Calculated properties

Task: estimate the r²SCAN result for Sn on B's site in Al7BN8 (space group Cm) (an ordered alloy).
Answer: d_NN(Sn–N) at q = +1 2.05 angstrom, distance of the Sn atom from the lattice site, charge +1 0.09 angstrom, d_NN(Sn–N) at q = -1 2.14 angstrom and distance of the Sn atom from the lattice site, charge -1 0.21 angstrom

Task: estimate the HSE06 result for Sn on Si's site in beta-Si3N4 (space group P63/m).
Answer: d_NN(Sn–N) at q = 0 1.96 angstrom, distance of the Sn atom from the lattice site, charge 0 0.08 angstrom, d_NN(Sn–N) at q = -2 2.11 angstrom and distance of the Sn atom from the lattice site, charge -2 1.80 angstrom